Calculated properties

crystal, symmetry, method, remark, result, observed
HfLa2O5, C2/c, HSE06, -, magnetic moment 0.00 μ_B/atom, -
CrMn7Si16O40, P1, r2SCAN+U, the magnetic order is undecided, maximum local moment m_max 4.19 μ_B; Js 0.17 T; energetic preference for ferromagnetism over the lowest-lying alternative ordering -2 meV per magnetic atom, -
ordered NiGe0.8Si0.2, P21/c, r2SCAN, -, shear modulus of elasticity 73 GPa; elastic modulus 188 GPa, -
Pd7AgO12, P2/m, r2SCAN+U, -, maximum local moment m_max 0.24 μ_B; Js 0.00 T; energetic preference for ferromagnetism over the lowest-lying alternative ordering -19 meV per magnetic atom, -
Zr3Sc6BaC6, C2/m, r2SCAN, -, formation enthalpy -0.61 eV/atom, -
Mn3NiZnO8, R-3m, r2SCAN+U, -, magnetic moment 0.54 μ_B/atom, -
ordered Ga0.5Al1.5Te3, P1, r2SCAN+rVV10, -, mass per unit volume 4.82 g/cc, -
GePH4Cl3, R3m, HSE06, -, theoretical smallest direct gap 2.64 eV, -
MoPtMgO6, P312, r2SCAN, -, bulk modulus B 130 GPa, -
Pt2LaSi, I41/amd, r2SCAN, -, magnetic moment 0.00 μ_B/atom, -
Ca3Ge4S7, R3, HSE06, -, theoretical smallest direct gap 2.39 eV, -
HfCo2Ge, Pnma, r2SCAN, -, formation enthalpy -0.33 eV/atom, -
BeNi5B2, I4/mcm, r2SCAN, -, surface energy γ of the lowest-energy face in its most stable termination 2.24 J m⁻²; work function Φ for the most stable facet and termination 4.76 eV, -
hcp rhodium, -, r2SCAN, -, shear modulus of elasticity 108 GPa; elastic modulus 288 GPa, "Rh (Fm-3m): Young's modulus 379 GPa (293 K, low reliability); Rh (fcc, Fm-3m): shear modulus 147 GPa"
CuSc2Ge, Amm2, r2SCAN, -, mass per unit volume 5.03 g/cc; decomposition energy (negative if stable) 68 meV atom⁻¹; cohesion energy 4.57 eV/atom; density of states at the Fermi level 0.45 per eV per atom, -
PdNiTa8, P4/mmm, r2SCAN, -, maximum local moment m_max 0.51 μ_B; Js 0.00 T; modulus of the electron spin polarization P(EF) 0.00 %; energetic preference for ferromagnetism over the lowest-lying alternative ordering -24 meV per magnetic atom, -